We ran r²SCAN+rVV10 on the reaction O-WF3(OH)2* + H2O → O-WF2(OH)3* + HF (co-reactant's ligand exchange; following O-H* + WF6 → O-WF5* + HF and then O-WF5* + H2O → O-WF4(OH)* + HF and then O-WF4(OH)* + H2O → O-WF3(OH)2* + HF; the grafted W is bonded to one O of the surface) on α-cristobalite SiO2(101) with a single-silanol surface concentration of 4.9 × 10¹⁴ cm⁻² (simulation box cross-sectional area: 1.63 nm2) and found that its length of the newly formed W–O bond in the product is 1.97 angstrom.
We ran r²SCAN+rVV10 on the reaction W(CO)6 → W(CO)5* + CO (neutral ligand's displacement) on m-HfO2(-111) surface with mixed hydroxylation, 2.3 bridging and 2.3 terminal OH per nm² (slab model with a 1.31 nm² lateral cell) and found that its W-O bond length of the newly formed bond in the product is 2.32 angstrom.